[DFT (r2SCAN)] LaAgNb₄O₁₂ in Pm: formation energy = -2.8 eV atom⁻¹
[DFT-PBE] Ni₂BeSi in Fm3̄m: formation energy = -0.5 eV atom⁻¹
[DFT (r2SCAN)] Cs₂UO₂I₄ in C2/m: formation energy = -2.0 eV atom⁻¹
[r2SCAN+rVV10] KIr₂Sb₂ in I4/mmm: formation energy = -0.3 eV atom⁻¹
[DFT (r2SCAN)] CaRh₂Ge₂ in I4/mmm: formation energy = -0.9 eV atom⁻¹
[DFT (r2SCAN)] LiNi₂Be in Fm3̄m: formation energy = -0.1 eV atom⁻¹
[r2SCAN+rVV10] HfO(C₄O₄) in P4/m: formation energy = -1.4 eV atom⁻¹
[optB86b-vdW] (HF)₄(NF₃) in P1: formation energy = -1.2 eV atom⁻¹
[vdW-DF-cx] NbTcO₆ in R3: formation energy = -1.9 eV atom⁻¹
[DFT (r2SCAN)] YThB₂N₂ in Pmma: formation energy = -1.4 eV atom⁻¹
[hybrid DFT (HSE06)] nadorite (PbSbO₂Cl): formation energy = -1.3 eV atom⁻¹
[DFT (r2SCAN)] Ca2In in Pnma: formation energy = -0.5 eV atom⁻¹
[DFT (r2SCAN)] Ge₃P₂ in Imma: formation energy = 0.0 eV atom⁻¹
[r2SCAN+D4] LiBiO₂ in Pnma: formation energy = -1.6 eV atom⁻¹
[DFT (r2SCAN)] PtGaSe in P21/c: formation energy = -0.6 eV atom⁻¹
[r2SCAN+U] LiNi₂VO₄ in Cmmm: formation energy = -1.8 eV atom⁻¹